First-principles data

According to mBJ, TiCoRuAl (F-43m) has a theoretical TB-mBJ direct–fundamental bandgap difference ΔEg of 0.00 eV. At the mBJ level, trigonal Bi2BaO6 (P-31m) shows a theoretical TB-mBJ direct–fundamental bandgap difference ΔEg of 0.01 eV. At the mBJ level, chalcopyrite-type CuPN2 shows a theoretical TB-mBJ direct–fundamental bandgap difference ΔEg of 0.21 eV. At the mBJ level, Cu2TiTe3 (C2/m) shows a theoretical TB-mBJ direct–fundamental bandgap difference ΔEg of 0.12 eV.